First-principles data

At the GGA-PBEsol level, a neutral v<sub>Sr</sub> center in Sr<sub>2</sub>Pd<sub>6</sub>BSi in C2/m (30-site supercell) shows an electronic DOS in a window of about ±0.4 eV centered on the Fermi energy of 0.380 states/eV per atom.

At the r²SCAN level, MgBePb2As4 in I-4 shows a ΔH<sub>f</sub> of -0.18 eV/atom.

At the HISS+SOC level, SrCa<sub>8</sub>Bi<sub>6</sub>(0001) surface in R-3 (14.5 Å thick film) shows a theoretical minimum direct band gap of 1.444 eV.

At the DD-RSH-CAM level, InGa3P2Sb2 in C2 shows a theoretical E<sub>gap</sub> of 1.03 eV.

At the rSCAN level, In<sub>3</sub>PAsSb in Pmm2 shows a theoretical HOMO-LUMO gap of 0.020 eV.

At the GGA-PBEsol level, NiAg<sub>2</sub>Al<sub>4</sub> in I4mm shows a cell length a of 2.823 Å, a unit cell dimension c of 26.29 Å, a mass density of 6.060 g/cm3, a nearest-neighbor distance averaged over all atoms of 2.672 Å and a smallest interatomic separation of 2.470 Å.

According to r²SCAN, Y<sub>6</sub>Pb<sub>3</sub>GeSi<sub>4</sub> in P1 has an average distance from Pb to its 9 nearest neighbors of 3.184 Å.

At the SevenNet-0 (machine-learned potential) level, SmLu<sub>3</sub>S<sub>8</sub> in P1 shows a K<sub>0</sub> of 84 GPa.

At the r²SCAN level, HfTe in P-6m2 shows an electronic DOS in a window of about ±0.2 eV centered on the Fermi energy of 0.112 states/eV per atom.

At the HSE level, Pb<sub>3</sub>ZrTi<sub>2</sub>O<sub>9</sub> in Pm shows a theoretical maximum bandgap in the neighbourhood of the Fermi energy of 3.324 eV and a theoretical HOMO-LUMO gap of 3.324 eV.

According to HSE, a neutral v<sub>Se</sub> center (site 2 of 4) in Mg<sub>4</sub>CdZnSe<sub>6</sub> in P2/m (48-site supercell) has a theoretical maximum bandgap in the neighbourhood of the Fermi energy of 1.163 eV and a theoretical HOMO-LUMO gap of 1.163 eV.

At the r²SCAN level, HfNb<sub>7</sub>C<sub>6</sub>Si<sub>2</sub> in P3m1 shows a ΔH<sub>f</sub> of -0.70 eV/atom.

At the HSEsol level, a (100) slab of Ga2MnWO8 in Cmmm (film 9.5 angstroms in thickness) (remark: doubtful: it includes the strain energy of another functional's geometry) shows a surface energy per unit area of 1.90 J/m2.

According to r²SCAN, ordered TaVSi<sub>2</sub>As<sub>0.5</sub>P<sub>1.5</sub> in I4mm has an average volume per atom of 14.4 Å³/atom.

At the GGA-PBEsol level, a Cu<sub>Zn</sub> center in Ca<sub>3</sub>Ni<sub>2</sub>Zn<sub>2</sub>Sb<sub>4</sub> in P-3m1 (1/6 substitution) shows an electronic DOS in a window of about ±0.4 eV centered on the Fermi energy of 0.548 states/eV per atom.

At the rVV10 level, a two-dimensional (2D) nanosheet of NbW<sub>2</sub>S<sub>4</sub>Te<sub>2</sub> in Cm (N = 2 layers) shows an electronic DOS in a window of about ±0.2 eV centered on the Fermi energy of 0.428 states/eV per atom.